Calculations on Si: silicon with 2 B and 1 F added, and 1 Si removed, in charge state −1, structure 7853f9 with r²SCAN yield an energy referenced to the starting point of -0.57 eV.